{"compound": "substitutional H on an O site in amorphous indium antimony oxide (In/Sb = 5/1)", "system": "mean over sites", "method": "DFT (r2SCAN)", "remark": "a learned potential made the glass; not checked against measurements; leaves out levels buried in the valence band, so may be too shallow; some of its traps are shallow in r2SCAN, and may ionise in a larger cell", "occupied defect Kohn–Sham eigenvalue relative to the CBM, charge -1 [eV]": -0.24}
{"compound": "substitutional H on an O site in amorphous indium hafnium oxide (In/Hf = 5/1)", "system": "mean over sites", "method": "hybrid DFT (HSE06)", "remark": "a learned potential made the glass; not checked against measurements; leaves out levels buried in the valence band, so may be too shallow; some of its traps are shallow in r2SCAN, and may ionise in a larger cell", "occupied defect Kohn–Sham eigenvalue relative to the CBM, charge -1 [eV]": -0.71}
{"compound": "hydrogen interstitial defect in a-In-Sn-O, In/Sn = 5/1", "system": "mean over sites", "method": "HSE06 (relaxed in HSE06)", "remark": "a learned potential made the glass; not checked against measurements; leaves out levels buried in the valence band, so may be too shallow; some of its traps are shallow in r2SCAN, and may ionise in a larger cell", "filled Kohn-Sham defect level relative to the conduction band minimum, charge -1, as a hydroxyl beside two trapped electrons [eV]": -0.84}
{"compound": "hydrogen interstitial defect in a-In-Ti-O, In/Ti = 5/1", "system": "mean over sites", "method": "DFT (r2SCAN)", "remark": "a learned potential made the glass; not checked against measurements; leaves out levels buried in the valence band, so may be too shallow; some of its traps are shallow in r2SCAN, and may ionise in a larger cell", "filled Kohn-Sham defect level relative to the conduction band minimum, charge -1, as a hydroxyl beside two trapped electrons [eV]": -0.50}
{"compound": "O-vacancy defect in a-In-Ga-Mg-O of metal composition In:Ga:Mg = 1:1:1 (atomic)", "system": "mean over sites", "method": "DD-PBE0", "remark": "a learned potential made the glass; leaves out levels buried in the valence band, so may be too shallow", "occupied defect Kohn–Sham eigenvalue relative to the CBM, charge 0 [eV]": -2.70}
{"compound": "substitutional H on an O site in amorphous indium tungsten oxide (In/W = 5/1)", "system": "mean over sites", "method": "DFT (r2SCAN)", "remark": "a learned potential made the glass; not checked against measurements; leaves out levels buried in the valence band, so may be too shallow; some of its traps are shallow in r2SCAN, and may ionise in a larger cell", "occupied defect Kohn–Sham eigenvalue relative to the CBM, charge -1 [eV]": -0.66}
{"compound": "substitutional H on an O site in amorphous indium silicon oxide (In/Si = 5/1)", "system": "mean over 5 sites with 2 In + 1 Si around the site", "method": "hybrid DFT (HSE06)", "remark": "a learned potential made the glass; not checked against measurements; leaves out levels buried in the valence band; some of its traps are shallow in r2SCAN, and may ionise in a larger cell", "occupied defect Kohn–Sham eigenvalue relative to the CBM, charge -1 [eV]": -0.55}